First-principles data

Crystal  System  Theory  Remark  Harmonic wavenumber [cm-1]
α-cristobalite SiO2(101) slab bearing 4.9 single silanols (≡Si-OH) per square nanometer of surface  band of the bend of OH bonded to Si (mixed with the Si-O stretch of O bonded to Hf and Si; one mode per cell) at the reacting site after the step O-Hf(OMe)3* → O-HfH(OMe)2* + H2C=O (earlier: Hf(OMe)4 monomer binds at O-H and loses OMe as MeOH), 1.6 nm² supercell  PBEsol  such values missed their lab check in r2SCAN+rVV10; another conformer than in r2SCAN+rVV10; the product may have lower forms  1023